DFT results

Within HSE06, the (001) facet of low cristobalite (SiO2) (7.0 Å thick film) is found to have an electron affinity of 4.1 eV. In the lab, SiO2 (phase not stated) shows an electron affinity of 0.9 eV. Within rSCAN, a two-dimensional crystal of Bi2S3 is found to have an electron affinity of 4.5 eV. Within PBEsol+D3(BJ), a two-dimensional crystal of 4H-SnS2 (P63mc) (2-layer stack) (remark: doubtful) is found to have an electron affinity of 5.3 eV. When SnS2 (P-3m1) is measured, the electron affinity is 4.24 eV. A two-dimensional crystal of WSSe (P-3m1) (4-layer stack) was studied in vdW-DF-cx, where its electron affinity equals 4.5 eV. Within HSE06@PBE, the (11-20) facet of MgGeN2 (P3m1) (4.8 Å thick film) is found to have an electron affinity of 4.1 eV. Within PBEsol, the (001) facet of ordered Hf0.5Zr0.5O2 (P-421m) (19.3 Å thick film) is found to have an electron affinity of 2.1 eV. The (11-20) surface of α-NaAlO2 (R-3m) (5.7 Å film) was studied in r²SCAN, where its electron affinity equals 1.5 eV. The (11-20) facet of In3NPAs (P3m1) (4.0 Å thick film) was studied in PBE, where its electron affinity equals 3.8 eV. Within LDA, the (001) surface of monoclinic HfO2 (P21/c) (10.3 Å film) is found to have an electron affinity of 3.9 eV. As measured, HfO2 (phase not stated) has an electron affinity of 2.7 eV. The (0001) facet of β-Si3N4 (P63/m) (5.8 Å thick film) was studied in PBEsol, where its electron affinity equals 3.9 eV. As measured, Si3N4 (amorphous) has an electron affinity of 2 eV. The (010) facet of TiO2 (Pnma) (7.5 Å thick film) was studied in PBEsol, where its electron affinity equals 4.4 eV. Experiment gives TiO2 (rutile, P42/mnm) an electron affinity of 4 eV (single crystal, vacuum-reduced n-type, derived using Au work function 4.9 eV, Au Schottky barrier height). The (001) facet of Si (C2/m) (7.9 Å layer with hydrogen surface passivation) was studied in TPSS, where its electron affinity equals 3.9 eV. Within PBE+D3(BJ), the (110) facet of zincblende GaAs (F-43m) (6.1 Å thick film) is found to have an electron affinity of 4.6 eV. Measurements on it find an electron affinity of 4 eV (zinc blende, single crystal, (110) face, cleaved in UHV). Within PBE+D3, the (010) facet of ordered Mg0.8Cd0.2O (Immm) (4.4 Å thick film) is found to have an electron affinity of 2.6 eV. A sheet of VReSe3S was studied in MS2 (remark: doubtful), where its electron affinity equals 4.2 eV. Within HSE06, the (110) surface of zinc-blende ScN (F-43m) (10.3 Å film) is found to have an electron affinity of 1.8 eV.